We ran r2SCAN meta-GGA on As-site S (next to 2 Ge and 1 Si) in a sheet of Ge3Si3P4As2 (S doping level: 25%) and found that its calculated largest spacing between adjacent energy levels near the Fermi level is 1.583 eV and its calculated HOMO-LUMO gap is 0.000 eV.

When Lu-site Zr in LuInTa2O8 (P2, #3) (site fraction 1/4) is calculated with r2SCAN meta-GGA, the calculated largest spacing between adjacent energy levels near the Fermi level is 4.102 eV and the calculated HOMO-LUMO gap is 0.000 eV.